Calculated properties

Ca15PbGe16O48 in No. 8, (010)-oriented surface; r2SCAN meta-GGA; E_surf 1.25 J/m^2
CaRhTeO6 in No. 149; r2SCAN+rVV10; E_form -1.66 eV per atom
CeZn2Al2 in No. 139, (112)-oriented surface; r2SCAN meta-GGA; workfunction 3.74 eV
InGa3O6 in No. 8; r2SCAN meta-GGA; E_form -2.00 eV per atom